Calculated properties

SiSn (Fmmm), -3.6% biaxial strain in the (010) plane / AM05 / lowest Γ-point phonon frequency excluding acoustic modes (imaginary reported as negative) 65.64 cm⁻¹
Ti2SiGe (P2/m, #10), +1.5% biaxial strain in the (001) plane / PET-OMAD-S (machine-learned potential) / lowest Γ-point phonon frequency excluding acoustic modes (imaginary reported as negative) 109.5 cm⁻¹
Ag3SCl (R3, #146) / GGA-PBEsol / lowest Γ-point phonon frequency excluding acoustic modes (imaginary reported as negative) 57.56 cm⁻¹
C15 Pd2Ca (Fd-3m, #227), at 12 GPa / r²SCAN / lowest Γ-point phonon frequency excluding acoustic modes (imaginary reported as negative) 66.45 cm⁻¹
WMoTe4 (P-6m2) / LDA / lowest Γ-point phonon frequency excluding acoustic modes (imaginary reported as negative) 27.76 cm⁻¹
SnTiCa2O6 (P4mm, #99) / GGA-PBEsol / lowest Γ-point phonon frequency excluding acoustic modes (imaginary reported as negative) 21.28 cm⁻¹ / ε_∞ (isotropic average) 4.795 / n_∞ (orientational average) 2.190 / Δn (n_e − n_o) -0.038
AlGa2LuO6 (R3, #146) / SevenNet-0 (machine-learned potential) / lowest Γ-point phonon frequency excluding acoustic modes (imaginary reported as negative) 133.9 cm⁻¹
Al2Cd3O6 (R3m, #160) / SevenNet-0 (machine-learned potential) / lowest Γ-point phonon frequency excluding acoustic modes (imaginary reported as negative) 28.87 cm⁻¹
Sn3Ge3Si2 (P3m1, #156) / PET-OMAD-S (machine-learned potential) / lowest Γ-point phonon frequency excluding acoustic modes (imaginary reported as negative) 29.59 cm⁻¹
B4Al4NP7 (Cm, #8) / SevenNet-0 (machine-learned potential) / lowest Γ-point phonon frequency excluding acoustic modes (imaginary reported as negative) -480.6 cm⁻¹
HfSnS2Se2 (P3m1), at 2 GPa / optB88-vdW / lowest Γ-point phonon frequency excluding acoustic modes (imaginary reported as negative) 35.05 cm⁻¹
AlSrGe (P-6m2, #187) / r²SCAN / lowest Γ-point phonon frequency excluding acoustic modes (imaginary reported as negative) 65.32 cm⁻¹
Cd2TeS (P-4m2, #115) / PET-OMat-S (machine-learned potential) / lowest Γ-point phonon frequency excluding acoustic modes (imaginary reported as negative) 42.63 cm⁻¹
TiZrBa2O6 (P4mm, #99), -3% biaxial strain in the (110) plane, other dimensions held / rigid-ion Morse (force field) (remark: doubtful) / lowest Γ-point phonon frequency excluding acoustic modes (imaginary reported as negative) 119.1 cm⁻¹
NiCoRu2 (P2/m, #10) / PET-OMat-S (machine-learned potential) / lowest Γ-point phonon frequency excluding acoustic modes (imaginary reported as negative) -151.6 cm⁻¹
HfZrN2 (P4/mmm, #123) / GGA-PBEsol / lowest Γ-point phonon frequency excluding acoustic modes (imaginary reported as negative) 177.4 cm⁻¹